Computed values

## IrCoCuSi (space group F-43m), Pd substituting for Cu, 1 in 8
HSE06 results
electronic density of states near the Fermi level (within about 0.4 eV): 0.314 states/eV per atom

## A15 niobium-germanium, gold-for-germanium substitution (Au_Ge), 1 out of 8
revTPSS results
electronic density of states near the Fermi level (within about 0.4 eV): 1.045 states/eV per atom

## monoclinic Fe₁₁RuSi₂ (space group Pm, #6), middle impurity pair
r2SCAN results
electronic density of states near the Fermi level (within about 0.4 eV): 0.593 states/eV per atom
spin polarization near the Fermi level: -35.17 %
net spin magnetic moment per cell: 57.41 Bohr magnetons
largest local magnetic moment (spin contribution): 2.768 Bohr magnetons
defect pairing energy (negative when pairing is favourable): -0.028 eV

## hexagonal Nb₄C₂SiSn (space group P6̄m2, #187), neutral silicon-on-carbon antisite defect (Si_C), 32 atoms/cell
r2SCAN results
electronic density of states near the Fermi level (within about 0.4 eV): 0.443 states/eV per atom

## A15 Ti3Ir (space group Pm-3n), Nb substituting for Ti, 1 in 24
PBEsol results
electronic density of states near the Fermi level (within about 0.4 eV): 1.262 states/eV per atom

## tetragonal W₂Ag₂CuAl₃ (space group P4mm, #99), neutral copper-on-silver antisite defect (Cu_Ag), 32 atoms/cell
r2SCAN+SOC results
electronic density of states near the Fermi level (within about 0.4 eV): 0.544 states/eV per atom

## triclinic Au₈CdCu₅Zn₂ (space group P1̄, #2), middle impurity pair
HSE06 results
electronic density of states near the Fermi level (within about 0.4 eV): 0.247 states/eV per atom

## triclinic Ti₂Pd₅ (space group P1̄, #2)
PBEsol results
electronic density of states near the Fermi level (within about 0.4 eV): 0.722 states/eV per atom